First-principles data

Calculations on the reaction MoCl(OH)(g) + e⁻ → MoCl⁺(g) + OH⁻(g) + e⁻ with PBE0-D3(BJ)//ωB97X-D3(BJ) (remark: not checked against measurements) yield a thermochemical threshold Eth(0 K) of 10.49 eV.